Compound & Symmetry & Theory & Remark & Result \\
\hline
Zn₄BeS₅ & I4̄m2 & r2SCAN meta-GGA & - & rigidity modulus 40 GPa; Young's modulus 103 GPa \\
HoMgNi₂As₂ & P3̄m1 & r2SCAN meta-GGA & 4f moments left out & net magnetization 0.00 μB per atom \\
HfZr₃N & Pmn2₁ & r2SCAN meta-GGA & - & volume 19.2 Å³/atom \\
Ca₄AuGa₃ & Pmm2 & r2SCAN meta-GGA & - & net magnetization 0.00 μB per atom \\
Ag₂HgSnTe₃S & Cm & G₀W₀@r2SCAN (with r2SCAN's spin-orbit coupling added) & - & calculated direct QP gap (G₀W₀+SOC) 0.31 eV; calculated difference between the direct and fundamental band gaps (G0W0+SOC) 0.03 eV \\
half-Heusler ScPdSb & - & r2SCAN+rVV10 & - & rigidity modulus 52 GPa; Young's modulus 135 GPa \\
Ti₂SnO₆ & C2/m & r2SCAN meta-GGA & - & E_f -2.76 eV/atom \\
Li2MnV3O8 & R3 & r2SCAN meta-GGA & - & K_0 106 GPa; rigidity modulus 50 GPa; Young's modulus 130 GPa \\